Computed values

ABC-type thermal ALD of Pt on Pt(111) (A = Pt(CH2CHCH2)2, B = HI, C = H2), doses: 10 Pa for 2 s then 100 Pa for 10 s then 100 Pa for 10 s, with 5 s purges by a mean-field microkinetic model on optB88-vdW//rev-vdW-DF2 (worse than guessing on published processes) (remark: this model missed its lab check; the precursor already loosens a ligand as it lands; the model has no sink for the precursor's carbon, so any that stays limits growth; unlimited, CVD-like growth from an endless supply of gas, with solid C favoured) => net Pt atom uptake per ALD cycle at 100 °C 93 atoms/nm², net Pt atom uptake per ALD cycle at 200 °C 16000 atoms/nm², net Pt atom uptake per ALD cycle at 300 °C 13 atoms/nm², net Pt atom uptake per ALD cycle at 400 °C 78 atoms/nm²